Calculated properties

low-density a-InGaZnO4 (ρ = 5.53 g/cm³), O atom (bonded to 3 In at 2.05 to 2.13 Å), quenched sample no. 3, free of defects | r²SCAN with semicore states (remark: such values missed their lab check; a learned potential made the glass) | quadrupole coupling C_Q of ¹⁷O 3.14 MHz